Simulation summary

NiSiN2 (space group I212121) by r2SCAN meta-GGA → energy of formation -0.61 eV/atom
TlBa2SbO6 (space group Fm-3m) by r2SCAN meta-GGA → energy of formation -2.11 eV/atom
AgZn2(PO4)2 (space group Pmna) by r2SCAN meta-GGA → energy of formation -1.80 eV/atom
KAgMn3Se4 (space group Cmm2) by r2SCAN+rVV10 → energy of formation -0.88 eV/atom